Simulation summary

At the LDA on r2SCAN+rVV10 geometries level, a Pbcn ZrO$_{2}$ (010) slab in vacuum (6 cation layers) (indexed with a = 5.0 Å, b = 5.6 Å, c = 5.2 Å, coverage of 1 H$_{2}$O per 26 Å² on each surface) (remark: not checked against measurements; the Pbcn crystal isn't quite a minimum; it may have no barrier to the lower form; only metastable) shows a relative energy ΔE taking the bulk m-phase (P21/c) and isolated H$_{2}$O at 0 K as zero of 352.4 meV per cation.